Simulation summary

Crystal  System  Method  Remark  Bond cleavage energy at 0 K [eV]
loss of OH from TaO2(OH) to give TaO2 in the gas phase  -  B2GP-PLYP-D3(BJ)//ωB97X-D3(BJ)  not checked against measurements  4.90
splitting of a free FeCl2 molecule into neutral FeCl and Cl fragments  -  PBE0-D3(BJ)//ωB97X-D3(BJ)  not checked against measurements; a ground state's spin is unsure  4.64
the gas-phase dissociation ZrCl2(OH)2 → ZrCl2(OH) + OH  -  PBE0-D3(BJ)//ωB97X-D3(BJ)  not checked against measurements  5.25
gas-phase dissociation YMe2 → YMe + CH3  -  CCSD(T)//ωB97X-D3(BJ)  not checked against measurements  2.24
loss of NH2 from Ni(NH2)2 to give Ni(NH2) in the gas phase  -  r²SCAN-D4//ωB97X-D3(BJ)  not checked against measurements  3.42
gas-phase diatomic OH dissociating to O + H  -  r²SCAN-D4//ωB97X-D3(BJ)  not checked against measurements  4.43
splitting of a free IrS2 molecule into neutral IrS and S fragments  -  r²SCAN-D4//ωB97X-D3(BJ)  not checked against measurements  4.42
splitting of a free WCl3 molecule into neutral WCl2 and Cl fragments  -  PBE0-D3(BJ)//ωB97X-D3(BJ)  not checked against measurements; a ground state's spin is unsure  4.44
gas-phase dissociation Ta(NtBu)(OH) → Ta(NtBu) + OH  -  PBE0-D3(BJ)//ωB97X-D3(BJ)  not checked against measurements  5.10
the gas-phase dissociation CaS → Ca + S  -  r²SCAN-D4//ωB97X-D3(BJ)  not checked against measurements  3.95
gas-phase dissociation Hacac → CH3C(O)CHC(CH2)OH + H  parent molecule: acetylacetone (enol)  r²SCAN-D4//ωB97X-D3(BJ)  not checked against measurements  3.68
splitting of a free CH3CF3 molecule into neutral CH3CF2 and F fragments  parent molecule: 1,1,1-trifluoroethane  PBE0-D3(BJ)//ωB97X-D3(BJ)  not checked against measurements  5.27
splitting of a free GaH(OH)2 molecule into neutral Ga(OH)2 and H fragments  -  CCSD(T)//ωB97X-D3(BJ)  not checked against measurements  3.44
the gas-phase dissociation In(vinyl)2 → In(vinyl) + C2H3  -  B2GP-PLYP-D3(BJ)//ωB97X-D3(BJ)  not checked against measurements  1.36
splitting of a free SeH(NH2) molecule into neutral Se(NH2) and H fragments  -  PBE0-D3(BJ)//ωB97X-D3(BJ)  not checked against measurements  2.70
splitting of a free SbFCl2 molecule into neutral SbCl2 and F fragments  -  r²SCAN-D4//ωB97X-D3(BJ)  not checked against measurements  4.63
loss of CO from MoH(CO)3 to give MoH(CO)2 in the gas phase  -  B2GP-PLYP-D3(BJ)//ωB97X-D3(BJ)  not checked against measurements  1.55
loss of OH from TiF(OH)3 to give TiF(OH)2 in the gas phase  -  PBE0-D3(BJ)//ωB97X-D3(BJ)  not checked against measurements  4.41
gas-phase dissociation Se(SiMe3)F → SeF + SiMe3  -  CCSD(T)//ωB97X-D3(BJ)  not checked against measurements  3.35
gas-phase dissociation InH(OEt) → In(OEt) + H  -  PBE0-D3(BJ)//ωB97X-D3(BJ)  not checked against measurements  0.88
splitting of a free TaOCl3 molecule into neutral TaCl3 and O fragments  -  ωB97M-V//ωB97X-D3(BJ)  not checked against measurements; a ground state's spin is unsure; spin-contaminated  7.91
loss of CH3 from CH3OO to give O2 in the gas phase  parent molecule: methylperoxyl radical  r²SCAN-D4//ωB97X-D3(BJ)  not checked against measurements  1.06
gas-phase dissociation BMeCl → BMe + Cl  -  ωB97M-V//ωB97X-D3(BJ)  not checked against measurements  3.99
splitting of a free IrHF3 molecule into neutral IrHF2 and F fragments  -  CCSD(T)//ωB97X-D3(BJ)  not checked against measurements  2.74